{"formula": "double perovskite Ba2ScSbO6", "case": "(100) surface", "xc": "r²SCAN", "surface energy [J/m²]": 1.2}
{"formula": "Cu2HgSiTe2Se2", "sg": "Fmm2", "case": "(100) surface", "xc": "r2SCAN+rVV10", "surface energy [J/m²]": 0.6}